Computed values

## tetragonal Ag2GaBO4(100) surface (#82), 4.8 Å film
HSE03 results
calculated band gap: 2.05 eV

## monoclinic zirconium trisulphide (#11)
HSE06+D3(BJ) results
calculated band gap: 1.90 eV
observed: optical gap 2.17 eV (monoclinic, single crystal, optical transmission)

## tetragonal SrZnSb2(100) surface (#139), 8.7 Å film
HISS results
calculated band gap: 0.33 eV

## Ta2Pd4Au3 (C2/m), (100) surface, 8.4 Å film
PBEsol results
calculated band gap: 0.00 eV

## CuAl5 (P4/mmm), (101) surface, 8.2 Å film
HSE06 results
calculated band gap: 0.00 eV

## monoclinic Ca3Ni2Ga3 (#12)
HSE06 results
calculated band gap: 0.00 eV

## BaAu4As2, (100) film, about 12 Å thick (on the ordered crystal's own axes)
PBEsol results
calculated band gap: 0.00 eV

## Ta10W (C2/m), (100) surface, 17.5 Å film
HSE06 results
calculated band gap: 0.00 eV

## Au4Li2Pd (Immm)
v2-sregTM results
calculated band gap: 0.00 eV

## RhPt3 (I4/mmm), (100) surface, 7.8 Å film
HSE06 results
calculated band gap: 0.00 eV

## B3 beryllium sulphide
r2SCAN results
calculated band gap: 3.59 eV
observed: band gap 5.5 eV

## rhombohedral PbSnSe2 (#160), freestanding sheet, 3 layers
HSE06 results
calculated band gap: 0.00 eV

## trigonal Ca2PbI6 (#162)
HISS+SOC results
calculated band gap: 3.41 eV

## tetragonal Pd3Cu2(101) surface (#123), 10.8 Å film
HSE06 results
calculated band gap: 0.00 eV

## orthorhombic K2Au4AsPSe8 (#16)
LDA results
calculated band gap: 0.55 eV

## orthorhombic potassium manganate(VII) (#62), (001) surface, 3.7 Å film
HSE06 results
calculated band gap: 3.72 eV

## V4N5 (I4/m)
r2SCAN results
calculated band gap: 0.00 eV

## Rb4SiO4 (P-1)
HSE06@PBE results
calculated band gap: 4.28 eV

## Mn2Ga5 (P4/mbm), (100) surface, 8.7 Å film
HSE06 results
calculated band gap: 0.00 eV

## monoclinic K2CdSbH(010) surface (#11), 9.6 Å film
rMS-RPBEl results
calculated band gap: 1.60 eV

## tetragonal InGa2As2Sb (#119)
r²SCAN+SOC results
calculated band gap: 0.00 eV

## ZrPd2In, film with its surfaces parallel to the (110) planes, about 7 Å thick, with Pb for the outermost In
HSE06 results
calculated band gap: 0.00 eV

## orthorhombic La2CdZnSbPO2 (#24)
HSE12s results
calculated band gap: 1.43 eV

## trigonal PtSnMoS6 (#149)
LDA (VWN) results
calculated band gap: 0.28 eV

## orthorhombic La2InGe (#38)
HSE06 results
calculated band gap: 0.00 eV

## orthorhombic BaCaCdPAs (#36)
HSE12s results
calculated band gap: 1.47 eV

## monoclinic In5Ga3P4As4 (#8)
HSE06 results
calculated band gap: 1.04 eV

## rhombohedral Hf3S2SeTe3 (#146), freestanding sheet, 4 layers
mBEEF results
remark: doubtful: the gap is so narrow that the bands may be crossed or inverted
calculated band gap: 0.11 eV

## NbS2 (R3m), sheet, 1 layer
HSE06+D3(BJ) results
calculated band gap: 0.00 eV
observed: bulk NbS2 (2H, P63/mmc): band gap 0 eV (a metal, no gap)

## orthorhombic Ru3NiAl6(010) surface (#38), 6.5 Å film
HSE06 results
calculated band gap: 0.00 eV

## orthorhombic Ag2S3(010) surface (#43), 12.3 Å film
HSE06 results
calculated band gap: 2.40 eV

## MnPt2Al, film with its surfaces parallel to the (110) planes, about 12 Å thick
LDA results
remark: not the ground state
calculated band gap: 0.00 eV